Calculated properties

crystal	space group	system	functional	remark	result
monoclinic Ca3USi2O10	C2/m	-	HSE	-	theoretical lowest direct bandgap 3.97 eV; density 4.60 g/cm³; energy above the convex hull of competing phases 14 meV/atom
tetragonal Cu24As7S32At	P-42m	-	r2SCANh	-	density 4.63 g/cm³; energy above the convex hull of competing phases 42 meV/atom
rhombohedral LaDyAl2O6	R32	-	r²SCAN	-	density 7.13 g/cm³; energy above the convex hull of competing phases 34 meV/atom
orthorhombic TaO(AsO4)	Cmc21	-	r²SCAN	-	atomic volume 15.6 Å³/atom
tetragonal Hg5In2S8	I-4m2	-	r2SCAN+rVV10	-	modulus of elasticity in shear 15 GPa; Young's modulus E 39 GPa
x-C2S	-	-	HSE	-	theoretical lowest direct bandgap 6.13 eV
orthorhombic LaYRh2	Amm2	-	r²SCAN	-	atomic volume 22.3 Å³/atom
NiMoN2	P-6m2	-	r²SCAN	the magnetic order is undecided	magnetization M 0.10 μB per atom
trigonal PtIn2Te2Se2	P3m1	-	HSE	-	theoretical lowest direct bandgap 1.10 eV; theoretical fundamental gap including spin–orbit effects 0.68 eV
LaPaNi2Si2	P-3m1	(0001) surface, no spin	r²SCAN	-	surface formation energy 1.51 J m⁻²
rhombohedral Gd2Y3Sc27O48	R-3	-	r²SCAN	the magnetic order is undecided	largest site-resolved magnetic moment 6.83 Bohr magnetons; saturation magnetic polarisation J_s 0.16 T; energetic preference for ferromagnetism over the lowest-lying alternative ordering 0.0 meV per magnetic atom
rhombohedral CsNdTeSe	R3m	-	r²SCAN	-	formation energy from the elements -1.84 eV atom⁻¹